First-principles data

| formula | symmetry | system | functional | remark | result |
|---|---|---|---|---|---|
| Mg2Ni3P | R-3m | (10-10) surface orientation, [-12-10] transport direction, no grain boundaries, purely diffuse surface scattering | r2SCAN + a Boltzmann size-effect model | not checked against measurements; its bulk resistivity comes from a calculation that missed its lab check | 295 K resistivity of a square nanowire, 5 nm × 5 nm cross-section 62.4 μΩ cm; 295 K resistivity of a square nanowire, 10 nm × 10 nm cross-section 43.5 μΩ cm; 295 K resistivity of a square nanowire, 20 nm × 20 nm cross-section 34.0 μΩ cm |
| single Ru adatom at the triangular-microfacet B-type step edge of Ru(0001), W-substituted at every third edge site | - | - | transition-state theory on RPBE with PBEsol's prefactor | the same calculation in r2SCAN+rVV10 missed its lab check on barriers; the added element's arrangement is assumed | on-terrace surface-diffusion hopping rate per path at 25 °C 15 s⁻¹; on-terrace surface-diffusion hopping rate per path at 100 °C 3000 s⁻¹; on-terrace surface-diffusion hopping rate per path at 250 °C 1.2e+06 s⁻¹; on-terrace surface-diffusion hopping rate per path at 400 °C 3.4e+07 s⁻¹ |
| gas-phase ion-pair production with cation rearrangement (e⁻ + InH2(NiPr2) → InH2⁻ + NiPr2⁺ + e⁻) | - | - | PBE0-D3(BJ)//ωB97X-D3(BJ) | not checked against measurements | reaction threshold energy from thermochemistry at 0 K 6.37 eV |
| isolated neutral Br–W diatomic system | - | lowest potential curve found, separated-atom asymptote set to zero | scalar-relativistic MP2 | not checked against measurements; lacks spin-orbit coupling, which matters here | interatomic potential energy U(r) at r = 1.8 Å 2.426 eV; interatomic potential energy U(r) at r = 2 Å -1.675 eV; interatomic potential energy U(r) at r = 2.2 Å -3.300 eV |
| Sr2Cu6P5 | I4/mmm | r2SCAN lattice parameters and atomic positions | LAK | - | G/A (ballistic) across (001) 0.180 ×10¹⁵ S/m²; G/A (ballistic) across (100) 0.241 ×10¹⁵ S/m²; G/A (ballistic) across (110) 0.231 ×10¹⁵ S/m²; G/A (ballistic) across (101) 0.241 ×10¹⁵ S/m²; G/A (ballistic) across (111) 0.231 ×10¹⁵ S/m² |
| amorphous HfO2 with 6.7 OH per nm² | - | reaction C3H9Si* + H2 → C3H10Si + H* at a full inhibitor layer of (dimethylamino)trimethylsilane (bound by SiMe3(NMe2) + H* → SiC3H9* + C2H7N; 2.5 per nm²), 1.19 nm² cell, gas at 10 Pa | transition-state theory on HSE06-D3(BJ)//r2SCAN+rVV10 | r2SCAN+rVV10 missed its lab check on layers' densities and losses; one patch of a glass that a learned potential made; with estimated vibrations | common logarithm of the net per-site reaction rate in s⁻¹ at 150 °C, competition from other reactions ignored -25.6; common logarithm of the net per-site reaction rate in s⁻¹ at 250 °C, competition from other reactions ignored -20.3; common logarithm of the net per-site reaction rate in s⁻¹ at 350 °C, competition from other reactions ignored -16.7; common logarithm of the net per-site reaction rate in s⁻¹ at 450 °C, competition from other reactions ignored -14.2 |
| the reaction IrF2* + H* → IrF* + HF* on Ir(211) | - | - | harmonic transition-state theory on optB88-vdW//rev-vdW-DF2 | the same calculation in rev-vdW-DF2 missed its lab check on barriers | log10 of the forward rate constant in site⁻¹ s⁻¹ at 200 °C and unit coverages 6.6; log10 of the forward rate constant in site⁻¹ s⁻¹ at 300 °C and unit coverages 7.7; log10 of the forward rate constant in site⁻¹ s⁻¹ at 400 °C and unit coverages 8.5; log₁₀(k_−1/s⁻¹), reverse step, per site with θ = 1 for each reacting adsorbate, T = 300 °C 7.1 |
| Σ37 (750)[001] symmetric tilt grain boundary in bcc Mo | - | - | DFT (r2SCAN) | - | largest interstitial site radius, taken to the nearest atomic centre rather than the atom's surface 2.03 angstrom |
| amorphous SiO2 with 4.1 OH per nm² | - | O atom (in ClHHfO; bonded to H and Hf) of the adsorbed product of the step (O)2HfCl2* + H2O → (O)2HfCl(OH)* + HCl (earlier: HfCl4 binds at O-H and loses Cl as HCl, then the grafted group loses Cl as HCl to another O-H), coverage 0.69 per nm² | PBEsol ΔSCF on r2SCAN+rVV10 geometries | not checked against measurements; one small patch, and a learned potential made the glass; the surface is metastable, as it has a lower form; the product may have lower forms | ΔBE(O 1s) vs. gas-phase H2O (reference O bonded to 2 H) -1.96 eV |
| ionizing collision of an electron with a free SiFClI2 molecule producing SiFI2 + Cl⁺ + 2e | - | - | r2SCAN-D4//ωB97X-D3(BJ) | not checked against measurements | reaction threshold energy from thermochemistry at 0 K 17.44 eV |
| SiO adsorbate on TaSi2(10-12), Si-terminated | - | - | detailed balance with unit sticking on r2SCAN+rVV10//rev-vdW-DF2 | the same calculation in rev-vdW-DF2 missed its lab check on binding energies | log10 k_des (s⁻¹) at 200 °C -14.6; log10 k_des (s⁻¹) at 300 °C -9.2; log10 k_des (s⁻¹) at 400 °C -5.4 |
| β-Si3N4(0001) with 6.0 NH2 and 6.0 NH per nm² | - | reaction N-H* + B2H6 → N-B2H5* + H2 (first ligand exchange), 1.50 nm² cell | r2SCAN+rVV10 | other bonds change too; the saddle covers only a later part of the step | net Bader charge of the reacting B atom at the saddle point 2.02 e |
| amorphous InGaZnO4 | - | Zn atom (bonded to 4 O; 2.83 Å from the defect) at interstitial H (charge -1; as a hydroxyl; nearest metals Ga at 2.5 Å, In at 2.6 Å, Zn at 2.8 Å, Zn at 2.9 Å and In at 3.1 Å) | DFT (r2SCAN) | such values missed their lab check; a learned potential made the glass; it may ionize in a larger cell; metals trap two of the electrons, and in HSE06 such forms are almost never as stable as charge +1 | ⁶⁷Zn quadrupole coupling constant (C_Q) 18.6 MHz; quadrupolar asymmetry 0.42 |
| diamond-cubic Ge | Fd-3m | pair made of nitrogen on a lattice site and a monovacancy, total magnetization (μB): 1 for q = 0, 0 for q = -1 | HISS | the spin is unsure | generalised configuration coordinate offset ΔQ between the 0 and -1 charge states 3.61 amu^½ Å; largest atomic displacement between the 0 and -1 charge states 0.32 angstrom |
| the aqueous cleavage of the B-O bond of [B(OH)3-OSiH3]⁻ (a cluster model of borosilicate glass) by HF2⁻ | - | 3 further explicit waters, etchant at 1 mol/L, dissociative path | r2SCAN-D4/SMD//B3LYP-D4 | this method missed its lab check; continuum solvation is poor at so high a charge | relative Gibbs energy of the pre-reactive complex (25 °C, separated reactants as zero) 7.6 kJ mol⁻¹; Gibbs energy of the first transition state relative to the separated reactants (B-O breaks and H transfer, 25 °C) 29.5 kJ/mol; G_rel of the intermediate (bond cleaved without replacement, T = 25 °C, isolated reactants as zero) -12.6 kJ mol⁻¹; ΔG_TS2 relative to the free reactants (B-F bond forming, T = 25 °C) 22.2 kJ mol⁻¹; free energy of the product complex with respect to the isolated reactants at 25 °C -4.3 kJ mol⁻¹ |
| uncovered monoclinic HfO2 (-111) | - | reaction Hf(CH3COO)* + CH3COOH(g) → Hf(CH3COO)2* + H* (on O) at a top Hf atom (originally bonded to 6 O), 1.31 nm² surface cell | RPBE//r2SCAN+rVV10 | not checked against measurements; a state may be metastable | ΔE_uptake of the ligand -0.70 eV |